Calculated properties

crystal, system, functional, remark, binding energy offset of the cobalt 2p3/2 photoemission peak from the substrate's own peak [eV]
bare Co(0001) surface, "surface Co atom (bonded to 9 Co, and to F of the adsorbate; 0.2 Å above the adsorbate-free surface's top heavy atom; one of 2 alike) beside intact adsorbed HfF4, 1.19 nm⁻² coverage", RPBE ΔSCF on r2SCAN+rVV10 geometries, "its lab check passed, but had no case like this; about the mean of a spin-split line", -0.13